[MACE-MPA-0+D3(BJ) (machine-learned potential)] ordered Hf0.75Zr0.25O2 (R-3m, rhombohedral): bulk modulus B0 = 254 GPa
[DFT (LDA)] ZnSbP (P3m1): density of states within about 0.2 eV of the Fermi energy = 0.360 states/eV per atom, average Fermi velocity = 9.066 10⁵ m/s
[HSE06+D3] Ge2H4O2SSe (Pc, monoclinic), under 3 GPa: cell volume per atom = 13 Å^3/atom
[r²SCAN+rVV10] Ge3C2 (I-4m2, tetragonal), under 4 GPa: cell volume per atom = 14 Å^3/atom